Within SevenNet-0+D3(BJ) (machine-learned potential), TaNa₂CsSe₃O [Cm] is found to have a Voigt–Reuss–Hill shear modulus of 7.84 GPa, a Young's modulus (Voigt–Reuss–Hill average) of 20.36 GPa, a ν (Hill average) of 0.298, a longitudinal sound speed in the polycrystalline material of 2.465 km s⁻¹, a polycrystalline shear wave velocity of 1.322 km s⁻¹ and an elastic-constant Debye temperature TD of 144.2 K. Within SevenNet-l3i5 (machine-learned potential), EuIr2Sb2 [I4/mmm] is found to have a Voigt–Reuss–Hill shear modulus of 14.24 GPa, a Young's modulus (Voigt–Reuss–Hill average) of 40.17 GPa, a C11 of 110.1 GPa, a C12 of 69.28 GPa, a C13 of 64.64 GPa and a C33 of 77.17 GPa. Within SevenNet-0 (machine-learned potential), AlPtRuTi [I4̄m2] (remark: doubtful: it relaxed to a cell whose proportions differ from the given one's by over 8%) is found to have a Voigt–Reuss–Hill shear modulus of 23.84 GPa, a Young's modulus (Voigt–Reuss–Hill average) of 68.78 GPa, a ν (Hill average) of 0.443, a longitudinal sound speed in the polycrystalline material of 4.691 km s⁻¹, a polycrystalline shear wave velocity of 1.505 km s⁻¹ and an elastic-constant Debye temperature TD of 208.6 K. Zn₄Pt₅Mn [P4/mmm] was studied in GGA-PBEsol, where its Voigt–Reuss–Hill shear modulus equals 73.77 GPa, its Young's modulus (Voigt–Reuss–Hill average) equals 197.2 GPa, its C11 equals 326.4 GPa, its C12 equals 112.0 GPa, its C13 equals 173.9 GPa and its C33 equals 242.7 GPa. Within MACE-MPA-0 (machine-learned potential), Al₂Ru [Fm3̄m] is found to have a Voigt–Reuss–Hill shear modulus of 31.77 GPa, a Young's modulus (Voigt–Reuss–Hill average) of 87.83 GPa, a C11 of 149.6 GPa, a C12 of 111.5 GPa, a C44 of 44.79 GPa and a ν (Hill average) of 0.382. Within PET-OMAD-S (machine-learned potential), Mg₂ZnS₂Se [C2] is found to have a Voigt–Reuss–Hill shear modulus of 38.83 GPa, a Young's modulus (Voigt–Reuss–Hill average) of 98.16 GPa, a ν (Hill average) of 0.264, a longitudinal sound speed in the polycrystalline material of 5.611 km s⁻¹, a polycrystalline shear wave velocity of 3.178 km s⁻¹ and an elastic-constant Debye temperature TD of 397.8 K. Within PET-MAD-S 1.6 (machine-learned potential), Pb₄Rh₆NbTi [Cmmm] (remark: doubtful: it relaxed to a cell whose proportions differ from the given one's by over 8%) is found to have a Voigt–Reuss–Hill shear modulus of 14.97 GPa, a Young's modulus (Voigt–Reuss–Hill average) of 43.19 GPa, a ν (Hill average) of 0.443, a longitudinal sound speed in the polycrystalline material of 3.445 km s⁻¹, a polycrystalline shear wave velocity of 1.105 km s⁻¹ and an elastic-constant Debye temperature TD of 143.1 K. W₇Ta₂ [P3̄m1] was studied in PET-OMat-S (machine-learned potential), where its Voigt–Reuss–Hill shear modulus equals 112.2 GPa, its Young's modulus (Voigt–Reuss–Hill average) equals 295.9 GPa, its C11 equals 417.4 GPa, its C12 equals 194.4 GPa, its C13 equals 201.5 GPa and its C33 equals 409.9 GPa. Nb2Co2In [P4/mbm] was studied in SevenNet-0 (machine-learned potential), where its Voigt–Reuss–Hill shear modulus equals 33.21 GPa, its Young's modulus (Voigt–Reuss–Hill average) equals 93.36 GPa, its C11 equals 216.1 GPa, its C12 equals 133.8 GPa, its C13 equals 147.8 GPa and its C33 equals 193.3 GPa. Within rVV10, CrSnInCl₆ [P3] is found to have a Voigt–Reuss–Hill shear modulus of 7.46 GPa, a Young's modulus (Voigt–Reuss–Hill average) of 19.98 GPa, a C11 of 49.65 GPa, a C12 of 25.48 GPa, a C13 of 9.32 GPa and a C33 of 22.17 GPa. Within MACE-MPA-0 (machine-learned potential), CsNa2As [Pmmn] is found to have a Voigt–Reuss–Hill shear modulus of 6.90 GPa, a Young's modulus (Voigt–Reuss–Hill average) of 17.72 GPa, a ν (Hill average) of 0.284, a longitudinal sound speed in the polycrystalline material of 2.717 km s⁻¹, a polycrystalline shear wave velocity of 1.491 km s⁻¹ and an elastic-constant Debye temperature TD of 152.8 K. Within GGA-PBEsol, ZnNaAsO₄ [I4̄] is found to have a Voigt–Reuss–Hill shear modulus of 15.78 GPa, a Young's modulus (Voigt–Reuss–Hill average) of 40.89 GPa, a C11 of 69.86 GPa, a C12 of 31.01 GPa and a C13 of 30.57 GPa. Zn₆Te₅S [I222] was studied in Stillinger-Weber (force field) (remark: doubtful: it relaxed to a cell whose proportions differ from the given one's by over 8%), where its Voigt–Reuss–Hill shear modulus equals 17.36 GPa, its Young's modulus (Voigt–Reuss–Hill average) equals 48.76 GPa, its ν (Hill average) equals 0.404, its longitudinal sound speed in the polycrystalline material equals 4.360 km s⁻¹, its polycrystalline shear wave velocity equals 1.748 km s⁻¹ and its elastic-constant Debye temperature TD equals 199.3 K. Bi₂Sc₆SbS₃ [C2/m] was studied in PET-OMat-S (machine-learned potential), where its Voigt–Reuss–Hill shear modulus equals 39.20 GPa, its Young's modulus (Voigt–Reuss–Hill average) equals 100.1 GPa, its ν (Hill average) equals 0.277, its longitudinal sound speed in the polycrystalline material equals 4.712 km s⁻¹, its polycrystalline shear wave velocity equals 2.617 km s⁻¹ and its elastic-constant Debye temperature TD equals 310.2 K. Within MACE-MPA-0 (machine-learned potential), Pd2B [P63/mmc] is found to have a Voigt–Reuss–Hill shear modulus of 34.67 GPa, a Young's modulus (Voigt–Reuss–Hill average) of 96.25 GPa, a C11 of 194.0 GPa, a C12 of 134.6 GPa, a C13 of 90.10 GPa and a C33 of 276.7 GPa. Within PET-OMat-S (machine-learned potential), Mo₂Nb₄C₃ [P3m1] is found to have a Voigt–Reuss–Hill shear modulus of 98.47 GPa, a Young's modulus (Voigt–Reuss–Hill average) of 258.0 GPa, a C11 of 404.2 GPa, a C12 of 126.6 GPa, a C13 of 144.9 GPa and a C33 of 393.5 GPa.